- ScRh4In3 (space group #12): PET-OMat-S (machine-learned potential) cell volume per atom 16.8 A^3/atom
- Cs2NaMnH6 (space group P-3m1): HSE06 hybrid DFT total magnetic moment per atom 0.20 μB per atom
- BaPd2Al (space group #59): v2-sregTM calculated electronic band gap 0.00 eV
- Sc2Zr2N3 (space group C2/m), (001) surface, 10.9 Å film: HISS+SOC calculated electronic band gap 0.00 eV
- Ti3TaCoAl5 (space group P4mm), (110) surface, 7.9 Å film: r2SCAN+rVV10 total magnetic moment per atom 0.28 μB per atom
- Zr5Ag (space group P4/mmm), neutral H interstitial, 24-atom cell: HISS near-Fermi-level density of states (DOS, window half-width ≈ 0.4 eV) 0.764 states/eV per atom
- CaY2HfAs4 (space group #10), Bi-on-Ca substitution, 1 out of 4: HSE06 hybrid DFT near-Fermi-level density of states (DOS, window half-width ≈ 0.4 eV) 0.105 states/eV per atom
- Zr3Rh2AuAl3 (space group #189), neutral Au-on-Zr antisite, 27-atom cell, chemical potentials of the pure elements: HSE06 hybrid DFT (remark: doubtful: it includes the strain energy of another functional's geometry) defect formation energy 2.00 eV